{"compound": "gaseous Hf(NHtBu)(OMe)3⁻", "system": "doublet, anion of: (tert-butylamido)trimethoxohafnium", "method": "ωB97X-D3(BJ)", "remark": "the ion is at best metastable", "r(Hf-N) [Å]": 2.083, "distance from the Hf centre to the nearest ligand O atom [Å]": 1.977, "longest center-to-ligand Hf–O distance [Å]": 1.996, "narrowest N–Hf–O angle [degrees]": 93, "max. bond angle N-Hf-O [degrees]": 114, "smallest ∠(O–Hf–O) [degrees]": 94}
{"compound": "product complex of the gas-phase ligand exchange Hf(N(CH3)2)4 + AlH(CH3)2 → HfH(N(CH3)2)3 + Al(N(CH3)2)(CH3)2", "system": "singlet state", "method": "ωB97X-D3(BJ)", "scissile Hf–N bond distance [Å]": 2.37, "Mayer bond order of the Hf–N bond broken in the reaction": 0.42, "scissile Al–H bond distance [Å]": 3.80, "Mayer bond order of the Al–H bond broken in the reaction": 0.00, "Hf–H distance (bond formed in the reaction) [Å]": 1.87, "Mayer bond order of the Hf–H bond formed in the reaction": 1.01}
{"compound": "gas-phase reaction HfCp2Cl2 + Si(NH2)4 → Hf(NH2)CpCl2 + Si(NH2)3(cyclo[CHCHCHCHCH])", "system": "second reactant: a molecular model of an amino group; surface modeled: silicon nitride", "method": "ωB97X-D3(BJ)", "new Hf–N bond length in the first product [Å]": 2.02, "Mayer bond order of the new Hf-N bond in the first product": 1.19, "q_Hf (Hirshfeld, product 1) [e]": 0.59, "distance between the newly bonded Si and C atoms in the second product [Å]": 1.91, "Mayer bond order (MBO) of the newly formed Si–C bond in the second product": 0.92, "Hirshfeld partial charge q(Si) in the second product [e]": 0.45}
{"compound": "ligand exchange Hf(N(CH3)2)4 + SiH2I2 → Hf(N(CH3)2)3I + SiH2IN(CH3)2 in the gas phase", "method": "ωB97X-D3(BJ)", "length of the first reactant's hafnium–nitrogen bond undergoing reaction [Å]": 2.05, "Mayer bond order of the reacting Hf-N bond in the first reactant": 1.04, "q(Hf) (Hirshfeld, reactant 1) [e]": 0.70, "length of the reacting Si–I bond in the second reactant [Å]": 2.41, "MBO(Si–I) for the reacting bond in the second reactant": 1.18, "silicon partial charge in reactant 2 (Hirshfeld scheme) [e]": 0.24}